- TiFe₂SrO₆ in R32: PBEsol density 5.461 g/cm³, mean distance to the nearest neighbour 1.920 Å, lattice constant a 5.266 Å, lattice constant c 13.04 Å, mean distance from the Fe site to its 6 nearest neighbours 1.951 Å
- In₃P₂As in Cm: r2SCAN+D3(BJ) (remark: doubtful: it includes the strain energy of another functional's geometry) energy of formation -0.36 eV/atom